1. B2 RuV: LDA (VWN) calculated band gap 0.0 eV [experimental value: band gap 0 eV (CsCl type, a metal, no gap)]
2. germanium(II) sulfide, two-dimensional crystal: HSEsol calculated band gap 1.8 eV
3. CuGaSSe [Cc], +1.5% biaxial strain in the (001) plane, other dimensions held: HSE06+D3(BJ)-ATM calculated band gap 1.4 eV [experimental value: unstrained CuGaSSe (I-42d): optical gap 1.92 eV (absorption)]
4. cubic germanium(II) telluride [Fm-3m]: HSE06 calculated band gap 0.6 eV [experimental value: GeTe (amorphous): optical gap 0.7 eV (298 K, Tauc extrapolation, optical absorption)]
5. Ca2SnZrO6 [Fm-3m], at 20 GPa: PBE0@PBE calculated band gap 7.0 eV
6. InSe, sheet, +1.5% biaxial strain in its plane: PBE calculated band gap 1.2 eV
7. lonsdaleite (C) [P63/mmc]: LDA calculated band gap 3.0 eV [experimental value: C (phase not stated): band gap 5.5 eV (indirect)]
8. Hf3V2Te10 [P-3m1]: LDA calculated band gap 0.0 eV
9. GaAlN2 [P4/mmm], -0.8% biaxial strain in the (001) plane: SCAN calculated band gap 1.7 eV
10. RuNi2Ge [Fm-3m], on the lattice of RuNi2Cd: MS2 calculated band gap 0.0 eV
11. Pb6SeTe5 [C2/m], +2.4% biaxial strain in the (100) plane: PBE calculated band gap 0.5 eV
12. hafnium(IV) silicate [Fmmm], +1.2% biaxial strain in the (100) plane: LDA calculated band gap 4.3 eV [experimental value: unstrained HfSiO4 (amorphous): band gap 6.0 eV]